Within DFT-HSE06, Ba2AuIn4Ge3 [#115] is found to have a formation energy of -0.39 eV/atom.
Within DFT-r2SCAN, Co5Pd3 [#38] is found to have a computed band gap of 0.00 eV.
An Au_Pd⁰ center in Pd2AuSn4 [#166] (28-atom cell) was studied in DFT-HSE06, where its density of states within about 0.4 eV of the Fermi level equals 0.307 states/eV per atom.
Within PBEsol+SOC, MnCu2Ga [#225] is found to have a density of states within about 0.2 eV of the Fermi level of 0.333 states/eV per atom, a largest spin moment on one atom of 3.384 μB and a largest orbital moment on one atom, in size of 0.004 μB.